Calculated properties

compound  system  functional  remark  E_B(Hf 4f7/2) (adsorbate-free surface E_vac = 0, calibrated to one experimental line) [eV]
OH-terminated amorphous HfO2 (6.7 OH nm⁻²)  surface Hf atom (bonded to 6 O, and to N of the adsorbate; 1.5 Å below the adsorbate-free surface's top heavy atom) beside reacted Al(NMe2)3 (turned into C6H19AlN3 (with H from the slab, on Hf and O)), areal coverage of 0.84 per square nanometer  PBEsol ΔSCF on r2SCAN+rVV10 geometries  its lab check passed, but had no case like this; one small patch, and a learned potential made the glass; its calibration, in a metal, may not carry over; other products may be lower; less sure for a transition metal in a compound  20.71